Compound & Symmetry & Case & Method & Remark & Result \\
\hline
HfFe$_{2}$SrO$_{6}$ & R32, rhombohedral & - & PBE & not the ground state & atomic volume 11.1 A^3/atom \\
ordered AlSb$_{0.75}$P$_{0.25}$ & P$\bar{4}$3m, cubic & on the lattice of Al4As3P & r2SCAN+D3(BJ) & - & computed direct gap E$_{g}$,dir 0.752 eV \\